crystal & system & method & remark & result \\
\hline
subsurface interstitial H under the Ni/Si-terminated NiSi(111) surface & axes b < a < c, 1.3 H atoms/nm², most stable site up to 2.15 Å deep & RPBE on rescaled rev-vdW-DF2 geometries & the same calculation in rev-vdW-DF2 missed its lab check on pure metals & absorption energy (H taken from gaseous ½ H2, negative if exothermic) 0.78 eV; energy relative to H on the surface 1.31 eV \\
interstitial nitrogen impurity just beneath the (111) face of molybdenum & N: 1.9 at./nm², strongest-binding site ≤ 2.15 Å deep & r²SCAN+rVV10 on rescaled rev-vdW-DF2 geometries & the same calculation in rev-vdW-DF2 missed its lab check on pure metals & absorption energy (N taken from gaseous NH3 minus 3/2 H2, negative if exothermic) 1.13 eV; energy relative to N on the surface 1.76 eV \\
interstitial hydrogen impurity just beneath the (10-10) face of ruthenium & H: 1.4 at./nm², strongest-binding site ≤ 2.15 Å deep & BEEF-vdW on rescaled rev-vdW-DF2 geometries & the same calculation in rev-vdW-DF2 missed its lab check on pure metals & absorption energy (H taken from gaseous ½ H2, negative if exothermic) 0.62 eV; energy relative to H on the surface 1.00 eV \\
interstitial hydrogen impurity just beneath the (100) face of iridium & 1.7 hydrogen atoms per nm², in the most stable of the sites lying 2.15 to 4.3 Å under the surface & RPBE on rescaled rev-vdW-DF2 geometries & the same calculation in rev-vdW-DF2 missed its lab check on pure metals; the real surface reconstructs, unlike this one & absorption energy (H taken from gaseous ½ H2, negative if exothermic) 1.03 eV \\
subsurface interstitial N under the Al-terminated RuAl(100) surface & 1.4 N atoms/nm², most stable site up to 2.15 Å deep & r²SCAN+rVV10 on rescaled rev-vdW-DF2 geometries & the same calculation in rev-vdW-DF2 missed its lab check on pure metals & absorption energy (N taken from gaseous NH3 minus 3/2 H2, negative if exothermic) 2.21 eV; energy relative to N on the surface 1.91 eV \\
interstitial S atom in the subsurface layers of the Al/Ni-terminated NiAl(110) slab & 1.4 sulfur atoms per nm², in the most stable of the sites lying 2.15 to 4.3 Å under the surface & r²SCAN+rVV10 on rescaled rev-vdW-DF2 geometries & the same calculation in rev-vdW-DF2 missed its lab check on pure metals; a whole plane shifted sideways, so it may depend on the slab's size; metastable, as a structure with a displaced host atom lies lower & absorption energy (S taken from gaseous H2S minus H2, negative if exothermic) 3.66 eV; energy relative to S on the surface 5.43 eV \\
subsurface interstitial O under the Rh(111) surface & 1.8 O atoms/nm², most stable site 2.15 to 4.3 Å deep & BEEF-vdW on rescaled rev-vdW-DF2 geometries & the same calculation in rev-vdW-DF2 missed its lab check on pure metals & absorption energy (O taken from gaseous H2O minus H2, negative if exothermic) 3.53 eV; energy relative to O on the surface 3.17 eV \\
interstitial S atom in the subsurface layers of the Al/Sc-terminated Al3Sc(111) slab & 1.1 sulfur atoms per nm², in the most stable of the sites lying 2.15 to 4.3 Å under the surface & r²SCAN+rVV10 on rescaled rev-vdW-DF2 geometries & the same calculation in rev-vdW-DF2 missed its lab check on pure metals; metastable, as a structure with a displaced host atom lies over 1 eV lower & absorption energy (S taken from gaseous H2S minus H2, negative if exothermic) 1.62 eV; energy relative to S on the surface 3.91 eV \\
subsurface interstitial O under the Pd(111) surface & 1.7 O atoms/nm², most stable site up to 2.15 Å deep & RPBE on rescaled rev-vdW-DF2 geometries & the same calculation in rev-vdW-DF2 missed its lab check on pure metals & absorption energy (O taken from gaseous H2O minus H2, negative if exothermic) 3.22 eV; energy relative to O on the surface 1.93 eV \\
interstitial sulfur impurity just beneath the (111) face of aluminum & 2.0 sulfur atoms per nm², in the most stable of the sites lying 2.15 to 4.3 Å under the surface & BEEF-vdW on rescaled rev-vdW-DF2 geometries & the same calculation in rev-vdW-DF2 missed its lab check on pure metals; a host atom moved far off its site & absorption energy (S taken from gaseous H2S minus H2, negative if exothermic) 1.56 eV; energy relative to S on the surface 3.33 eV \\
O at a subsurface interstitial site of Si-terminated C54-TiSi2(111) & axes a < b < c, 1.5 O atoms/nm², most stable site up to 2.15 Å deep & rev-vdW-DF2 & this method missed its lab check on pure metals; the clean surface is partly reconstructed & absorption energy (O taken from gaseous H2O minus H2, negative if exothermic) 0.50 eV; energy relative to O on the surface 1.66 eV \\
subsurface interstitial H under the Si-terminated MnP-type RhSi(011) surface & axes b < a < c, 1.3 H atoms/nm², most stable site up to 2.15 Å deep & BEEF-vdW on rescaled rev-vdW-DF2 geometries & the same calculation in rev-vdW-DF2 missed its lab check on pure metals & absorption energy (H taken from gaseous ½ H2, negative if exothermic) 0.79 eV; energy relative to H on the surface 0.84 eV \\
interstitial hydrogen impurity just beneath the (110) face of niobium & 1.6 hydrogen atoms per nm², in the most stable of the sites lying 2.15 to 4.3 Å under the surface & RPBE on rescaled rev-vdW-DF2 geometries & the same calculation in rev-vdW-DF2 missed its lab check on pure metals & absorption energy (H taken from gaseous ½ H2, negative if exothermic) -0.29 eV; energy relative to H on the surface 0.51 eV \\
subsurface interstitial H under the ferromagnetic Co(0001) surface & 2.1 H atoms/nm², most stable site up to 2.15 Å deep & RPBE on rescaled rev-vdW-DF2 geometries & the same calculation in rev-vdW-DF2 missed its lab check on pure metals & absorption energy (H taken from gaseous ½ H2, negative if exothermic) 0.39 eV; energy relative to H on the surface 0.79 eV \\
interstitial H atom in the subsurface layers of the Co/Si-terminated CoSi2(110) slab & H: 1.2 at./nm², strongest-binding site ≤ 2.15 Å deep & RPBE on rescaled rev-vdW-DF2 geometries & the same calculation in rev-vdW-DF2 missed its lab check on pure metals & absorption energy (H taken from gaseous ½ H2, negative if exothermic) 0.89 eV; energy relative to H on the surface 1.01 eV \\
interstitial H atom in the subsurface layers of the Al/Rh-terminated RhAl(110) slab & H: 1.3 at./nm², strongest-binding site ≤ 2.15 Å deep & r²SCAN+rVV10 on rescaled rev-vdW-DF2 geometries & the same calculation in rev-vdW-DF2 missed its lab check on pure metals & absorption energy (H taken from gaseous ½ H2, negative if exothermic) 0.74 eV; energy relative to H on the surface 1.30 eV \\